Simulation summary

Q: What does r2SCAN+rVV10 on rev-vdW-DF2 geometries give for an ordered monolayer of the phosphonic acid C11H23O3P (R-PO(OH)2 → RPO3H* + ½ H2, R = undec-10-enyl) on adsorbate-free Mo(110) surface (coverage 4.09 molecules nm⁻², 2 per surface cell) (remark: not checked against measurements)?
A: The energy of reaction per attached molecule starting from the unfunctionalised substrate and the gas (negative if downhill) is -3.78 eV and the work function of the unfunctionalized surface is 4.77 eV.

Task: estimate the rev-vdW-DF2 result for an ordered monolayer of the carboxylic acid C5H10O2 (R-COOH → RCOO* + H*, R = butyl, H* on a surface anion) on pristine m-HfO2(-111) (coverage 2.29 molecules nm⁻², 1 per surface cell) (remark: not checked against measurements).
Answer: energy of reaction per attached molecule starting from the unfunctionalised substrate and the gas (negative if downhill) -2.91 eV and monolayer formation energy per unit area from the uncoated surface and the gas (negative if favourable) -6.7 eV/nm²